| formula | space group | method | result |
|---|---|---|---|
| C<sub>17</sub>H<sub>13</sub>AgClN<sub>3</sub>S | P-1 | r2SCAN+rVV10 | Ag 4d orbital occupancy per atom 9.7; DOS-weighted average of E − E<sub>VBM</sub> over occupied Ag 4d states -2.52 eV; C 2p orbital occupancy per atom 2.8; DOS-weighted average of E − E<sub>VBM</sub> over occupied C 2p states -5.09 eV; N 2p orbital occupancy per atom 3.1; DOS-weighted average of E − E<sub>VBM</sub> over occupied N 2p states -5.55 eV |
| Mg3Ni4Al | P4/mmm | r²SCAN | Ni 3d orbital occupancy per atom 9.1; mean energy of the filled nickel 3d states measured from the Fermi level -1.82 eV; Al 3p orbital occupancy per atom 2.6; mean energy of the filled aluminum 3p states measured from the Fermi level -4.14 eV |
| Hf3Ga3Al2 | Cmcm | r²SCAN | Al 3p orbital occupancy per atom 2.2; mean energy of the filled aluminum 3p states measured from the Fermi level -3.88 eV |
| B1 Pd3 Yb1 | Pm-3m | r²SCAN | B 2p orbital occupancy per atom 2.5; mean energy of the filled boron 2p states measured from the Fermi level -4.42 eV |
| Ag3 Se2 Te1 | P2<sub>1</sub>/m | r2SCAN+rVV10 | Se 4p orbital occupancy per atom 4.7; mean energy of the filled selenium 4p states measured from the Fermi level -2.85 eV |
| SrNi2Rh3 | P6/mmm | r²SCAN | Ni 3d orbital occupancy per atom 8.8; mean energy of the filled nickel 3d states measured from the Fermi level -1.66 eV; Rh 4d orbital occupancy per atom 8.4; mean energy of the filled rhodium 4d states measured from the Fermi level -2.41 eV |
| YRhBi | P-62m | r²SCAN | Bi 6p orbital occupancy per atom 3.4; mean energy of the filled bismuth 6p states measured from the Fermi level -3.55 eV |
| Ba5 In2 Sb6 | Pbam | r2SCAN+rVV10 | Ba 5p orbital occupancy per atom 6.0; DOS-weighted average of E − E<sub>VBM</sub> over occupied Ba 5p states -13.67 eV; In 5s orbital occupancy per atom 1.2; DOS-weighted average of E − E<sub>VBM</sub> over occupied In 5s states -5.92 eV; In 5p orbital occupancy per atom 2.0; Sb 5s orbital occupancy per atom 1.7 |